compound, symmetry, theory, result, experiment
BeRe2(312), "I4/mcm, No. 140", r²SCAN, electron work function 4.9 eV, -
Cs2CuMnCl6, I4/mmm, r2SCANh, enthalpy of formation -1.7 eV per atom, -
NaCl-type barium monosulfide, -, HSE, theoretical band-gap energy 3.1 eV, band gap 3.8 eV (rock salt)
CrFeMgO4, "Imma, No. 74", r2SCAN+U+rVV10, incompressibility 183 GPa, -